Computed values

Task: estimate the AM05 result for a neutral missing barium atom (9-fold site) in Ba3Sc2O7 in I4/mmm, No. 139 (60-atom cell, chemical potentials of the pure elements) (remark: doubtful: it includes the strain energy of another functional's geometry).
Answer: defect formation energy 8.71 eV

Task: estimate the OFR2 result for a neutral Mg-on-Pd antisite in Mg4PdAg2 in R-3m (28-atom cell).
Answer: density of states within about 0.4 eV of the Fermi level 0.325 states/eV per atom

Task: estimate the HSE result for a neutral O interstitial in GaAl7Sb8 in Cm (32-atom cell, from the pure elements) (remark: doubtful: it includes the strain energy of another functional's geometry).
Answer: defect formation energy -0.87 eV

Q: What does GGA-PBEsol give for CoNi2Cu in P4/mmm, No. 123?
A: The bulk modulus is 215 GPa.

Q: What does GGA-PBEsol give for a neutral Sc-on-Al antisite in ScZnGaAl in Pmmm (32-atom cell, from the pure elements)?
A: The defect formation energy is 0.58 eV.

Task: estimate the r2SCAN+D3(BJ) result for a two-dimensional crystal of HgTeCl in P-1, No. 2 (4-layer).
Answer: hole mass (harmonic mean over directions) 0.253 m_e

Q: What does r²SCAN give for Ge substituting for N in beta-SrCN2 in R-3m (1 in 16)?
A: The substitution energy is 4.89 eV.

Task: estimate the HSEsol result for a neutral carbon self-interstitial in Hf3C2Sb in P63/mmc, No. 194 (supercell of 36 atoms).
Answer: density of states within about 0.4 eV of the Fermi level 0.259 states/eV per atom

Q: What does GGA-PBEsol give for the (100) surface of Zr2AuC in Cmcm (8.1 Å film)?
A: The work function is 3.53 eV.

Q: What does GGA-PBEsol give for the (110) face of Mg3RhCu2 in P4/mmm, No. 123 (8.9 Å thick)?
A: The work function is 4.01 eV.

Q: What does GGA-PBEsol give for HfTiMnRh in P4mm?
A: The lowest optical phonon at the zone centre (negative if imaginary) is 112.8 cm⁻¹.

Experimentally, bulk GaAs0.5Sb0.5 (alloy, F-43m) has a band gap of 0.81 eV.
Q: What does HSE give for the (110) face of chalcopyrite GaAs0.5Sb0.5 (4.2 Å thick)?
A: The computed smallest direct gap is 2.150 eV.

Q: What does HSE give for yttrium replacing hafnium in Hf4Ru7Ge6 in Im-3m, No. 229 (1-in-8 replacement)?
A: The density of states within about 0.4 eV of the Fermi level is 0.249 states/eV per atom.

Task: estimate the rev-vdW-DF2 result for ZrSnS4 in Pmn21, No. 31.
Answer: energy of formation -1.04 eV/atom

Q: What does HSE give for tantalum replacing hafnium in HfTiCu in P4/mmm, No. 123 (1-in-8 replacement)?
A: The density of states within about 0.4 eV of the Fermi level is 0.463 states/eV per atom.

Task: estimate the DD-r2SCANH result for a neutral missing bromine atom in NaO2Br in P21/c, No. 14 (supercell of 32 atoms) (remark: doubtful).
Answer: computed widest gap near the Fermi level 1.646 eV, net spin moment of the cell 0.000 μB and largest spin moment on one atom 0.000 μB

Q: What does HSE give for Sc2AlNbO7 in Cm, No. 8?
A: The volume is 13.0 Å³/atom.

Task: estimate the r²SCAN result for Zr4C3P in R-3m.
Answer: density of states within about 0.4 eV of the Fermi level 0.162 states/eV per atom

Task: estimate the r2SCAN+D3(BJ) result for a two-dimensional crystal of ordered W0.4Mo0.6Se2 in Cm, No. 8 (2-layer).
Answer: mean electron mass 0.48 m_e

Q: What does GGA-PBEsol give for Ba2ZnAsSb in P21/m, No. 11?
A: The bulk modulus is 30 GPa.

Q: What does PET-OMat-S (machine-learned potential) give for Zr4Co3Rh3Ni6 in Fmmm, No. 69?
A: The transverse speed of sound in a polycrystal is 3.078 km/s and the elastic Debye temperature is 426.8 K.

Task: estimate the GGA-PBEsol result for indium replacing tin (site 3 of 3) in ScMn6Sn6 in P6/mmm, No. 191 (1-in-18 replacement).
Answer: substitution energy 0.64 eV

Task: estimate the r²SCAN result for CaIr2RhAl4 in R-3m, No. 166.
Answer: computed band gap 0.00 eV

Q: What does PET-OMAD-S+D3(BJ) (machine-learned potential) give for Sc3ZnN in R-3c?
A: The volume is 15.8 Å³/atom.